Cu4Ag3InCo2 [Amm2] by TM (remark: doubtful: it includes the strain energy of another functional's geometry) → energy of mixing ΔE_mix (reference states: CoAg2Cu2 and CoIn2Cu2, both in space group I4/mmm) -48.53 meV atom⁻¹
CoInAgCu2 [Cmcm] by HSE06 (remark: doubtful: it includes the strain energy of another functional's geometry) → energy of mixing ΔE_mix (reference states: CoAg2Cu2 and CoIn2Cu2, both in space group I4/mmm) -74.96 meV atom⁻¹